Computed values

Within transition-state theory on r2SCAN+rVV10, the reaction SiHCl3(g) → SiCl3* + H* (dissociative adsorption; SiCl3 goes to the Sn atom and H to the Ge atom) at neighbouring atoms of two dimers in one row (bare Ge and bare Sn) on clean (001) surface of germanium with 2×1 periodicity (2.56 nm² surface cell) (remark: this method missed its lab check on barriers) is found to have a log10 of the rate of crossing the barrier in s⁻¹ (from the gas at 1 Torr, per free site, 300 °C) of -1.4, a log10 of the rate of crossing the barrier in s⁻¹ (from the gas at 1 Torr, per free site, 400 °C) of -1.0, a log10 of the rate of crossing the barrier in s⁻¹ (from the gas at 1 Torr, per free site, 500 °C) of -0.7, a log10 of the rate constant of crossing the barrier in s⁻¹ (from the adsorbed state, 300 °C) of 6.4, a log10 of the rate constant of crossing the barrier in s⁻¹ (from the adsorbed state, 400 °C) of 7.2 and a log10 of the rate constant of crossing the barrier in s⁻¹ (from the adsorbed state, 500 °C) of 7.8. the reaction Ru(EtCp)(dmpd)* → Ru(EtCp)* + dmpd* on Ru(10-15) precovered with 5.9 O per nm² (1.69 nm² cell, dmpd: 2,4-dimethylpentadienyl) was studied in harmonic transition-state theory on optB88-vdW//rev-vdW-DF2 (remark: the same calculation in rev-vdW-DF2 missed its lab check on clean surfaces' barriers; the layer rearranges into a higher form than its reference, and a lower one may exist; the barrier may be far too high, as the path may not begin at the reactant's lowest pose; the search may have missed a lower arrangement of the layer; may be too fast, as any rise to the separated fragments isn't counted), where its log10 of the forward rate constant in s⁻¹ (200 °C) equals 5.3, its log10 of the forward rate constant in s⁻¹ (300 °C) equals 6.7 and its log10 of the forward rate constant in s⁻¹ (400 °C) equals 7.6. The reaction Zr(CH3COO)* + 3 F* → ZrF3(CH3COO)(g) at the added Zr atom (originally bonded to 6 F) on β-ZrF4(100) with one ZrF4 adunit (1.54 nm² surface cell) was studied in ωB97M-V//r2SCAN+rVV10 (remark: not checked against measurements), where its desorption energy of the etch product equals 2.81 eV. Within r2SCAN on HSE06 geometries, a nearest-neighbor Mg_Hf–Ta_Hf pair in ferroelectric orthorhombic hafnium oxide (charge -2, spin 1/2, about C1 symmetry, nucleus: Ta with 7 O at 1.94 to 2.40 Å, part of the defect and with the most spin) (remark: transition-metal guests' couplings missed their lab check; the electron may be partly the host's own; the orbital term is left out, and may be large; the isotropic part lacks core polarization; in a test radical the isotropic part was over 25% off the all-electron value) is found to have an axial ¹⁸¹Ta hyperfine coupling b (A∥ = a + 2b) of -59.0 MHz. A nearest-neighbor Ga_Hf–N_O pair in ordered Hf0.5Zr0.5O2 (No. 7) (polar orthorhombic phase, Hf and Zr in alternate (001) planes, charge +3, spin 1/2, on the O site with 1 Hf and 2 Zr at a mean 2.11 Å, about C1 symmetry, nucleus: Zr with 7 O at 2.03 to 2.36 Å, 3.31 Å from the atom with the most spin) was studied in HSE06 (remark: the isotropic part lacks core polarization), where its axial ⁹¹Zr hyperfine coupling b (A∥ = a + 2b) equals -1.93 MHz. interfacial Ag in the Mo(110)/Ta-TaN(0001) coincidence interface (Ta-terminated TaN, WC structure type) (interfacial solute density of one atom per 1.05 nm², 15:14 surface cells in coincidence at 0.4°, TaN side strained by 1.4% and -0.7%) was studied in r2SCAN (remark: not checked against measurements; an idealized interface, with no sites tried inside the TaN; the host has moments that may be an artifact), where its free-surface segregation energy from a substitutional site in bulk Mo (negative if bound) (solute on the Mo fracture surface) equals -1.92 eV. The recoil ejection of AlF from the surface of F-for-OH exchanged (3.6 nm⁻²) reconstructed amorphous Al2O3 with OH (28.56 eV recoil along the outward surface normal applied to AlF as a unit, bridging ligands included, 4 Al-O and 1 F-Al surface bonds, Al 2.39 Å beneath the topmost atom, 1.11 nm² supercell, T = 0 K, single MD trajectory) was studied in r2SCAN molecular dynamics (remark: a learned potential made the glass), where its force pulling the AlF back (at 42.89 fs) equals 4.92 eV/Å, its force pulling the AlF back (at 51.81 fs) equals 3.09 eV/Å, its force pulling the AlF back (at 63.55 fs) equals 0.99 eV/Å, its force pulling the AlF back (at 74.8 fs) equals 0.32 eV/Å and its force pulling the AlF back (at 87.94 fs) equals 0.15 eV/Å. Within r2SCAN, interstitial hydrogen close to the interface between HfO2 and GaN(0001) (interface 2: N-polar GaN (000-1) vs. amorphous HfO2, site 4.6 Å inside the HfO2, bonded to 1 O when charged +1, to 3 Hf when charged -1, Fermi level at the GaN valence-band top, with respect to H2 molecules) (remark: one site in one model; not checked against measurements) is found to have a formation energy (charge +1) of -1.91 eV and a formation energy (charge -1) of 2.45 eV.